optB88-vdW//rev-vdW-DF2 predicts that the reaction Ru(EtCp)2* + H* → Ru(EtCp)* + EtCpH* on Ru(10-11) (EtCpH: 1-ethylcyclopentadiene) (remark: this method puts whole depositions too far uphill) has a surface reaction energy ΔE, each adsorbate in its own cell of -2.34 eV.
rev-vdW-DF2//r2SCAN+rVV10 gives the ligand transfer F* + Ga(NMe2)3 → NMe2* + GaF(NMe2)2, which hands NMe2 to a top In atom (originally bonded to 3 O and 3 F) on fluorinated bixbyite In2O3(111), with 3.4 F per nm² (1.78 nm² cell) (remark: not checked against measurements; its electronic state is in doubt; the product has a lower form) an energy change of reaction, separated reactants to products after desorption of 1.01 eV and a reaction energy of the product desorption step of 1.83 eV.
rev-vdW-DF2//r2SCAN+rVV10 predicts that the etch step (*O)3Si(NH2) + HCl(g) → (*O)2SiCl(NH2) + *OH (HCl breaking the Si-O back bond) on α-cristobalite SiO2 (101) slab, NH2 coverage 4.9 nm⁻² (1.63 nm² cell) (remark: not checked against measurements; the surface is metastable, as it has a lower form) has a reaction energy from separated reactants to product of 0.80 eV and a reaction energy at the most favourable site found (product relative to separated reactants) of 0.15 eV.
RPBE//r2SCAN+rVV10 predicts that the etch step (*N)2SiF2 + HF(g) + HF(g) → (*N)SiF3 + *NH + HF(g) (HF breaking the Si-N back bond, with a second HF as the proton's relay; once the site has reacted with 1 HF) on NH2/NH-terminated β-Si3N4(10-10) (4.5 NH2/nm², 4.5 NH/nm²) (1.32 nm² cell) (remark: not checked against measurements) has a ΣE(isolated products) − ΣE(isolated reactants) of -0.65 eV, a relative energy of the adsorbed product state (separated reactants = 0) of -0.90 eV and an energy required to desorb the volatile reaction product of 0.25 eV.
optB88-vdW//rev-vdW-DF2 predicts that the formation of Al(CH3)2* and H* from AlH(CH3)2* on the Al/Ni-terminated NiAl(110) slab with CH3 preadsorbed at a surface density of 7.5 nm⁻² (0.94 nm² cell) (remark: this method puts whole depositions too far uphill; the layer rearranges into a lower form than its reference; an adsorbed state may be short-lived; the layer rearranges into a higher form than its reference, and a lower one may exist; the layer has a lower arrangement that the search missed) has a surface reaction energy ΔE, each adsorbate in its own cell of -0.11 eV.
optB88-vdW//rev-vdW-DF2 predicts that the formation of NO* and N* from N2O* on the Rh(111) slab with Cp preadsorbed at a surface density of 1.9 nm⁻² (1.57 nm² cell) (remark: not checked against measurements) has a surface reaction energy ΔE, each adsorbate in its own cell of -1.71 eV.
rev-vdW-DF2 gives the elementary step Ni(CH3)Cl* + H* → NiCl* + CH4* on Ni(111) (remark: this method puts whole depositions too far uphill) a surface reaction energy ΔE, each adsorbate in its own cell of 0.28 eV.
rev-vdW-DF2 on r2SCAN+rVV10 geometries gives the reaction La-O + NH3 → La-NH2 + H-O of one molecule with one La-O bond in La2Hf2O7 with an amorphous structure (at one 2.41 Å bond picked for a low transition state and for a low product, with the attacked La bonded to 6 O, and the leaving O to 1 Hf and 2 La at angles of 86° and 117° to the bond) (remark: the same calculation in r2SCAN+rVV10 missed its lab check on reaction energies; a learned potential made the glass; other bonds change too; the search is unsure in glasses with a metal; the energy may include a settling of the glass) an E(product) − E(empty glass) − E(free molecule) of 0.09 eV.